First-principles data

Within r2SCAN molecular dynamics, the recoil ejection of Mo from the surface of clean Mo(100) (outward impulse perpendicular to the surface on the uppermost Mo atom with 9 Mo–Mo bonds to the slab, recoil energy 6.766 eV, 0 K cell of area 0.79 nm², single simulation) is found to have a force pulling the Mo back (at 15.36 fs) of 2.84 eV/Å, a force pulling the Mo back (at 32.39 fs) of 2.35 eV/Å, a force pulling the Mo back (at 48.56 fs) of 2.07 eV/Å, a force pulling the Mo back (at 71.17 fs) of 1.64 eV/Å, a force pulling the Mo back (at 98.31 fs) of 1.23 eV/Å and a force pulling the Mo back (at 125.39 fs) of 0.92 eV/Å.